Calculated properties

silver tetrathioarsenate (Ag₃AsS₄) (space group Pmn2₁), substitutional Bi on the Ag site (Bi_{Ag}) (site 1 of 2), 1 in 12; GW (G0W0 from HSE06); calculated width of the largest electronic gap close to E_F 2.160 eV; calculated HOMO-LUMO gap 2.160 eV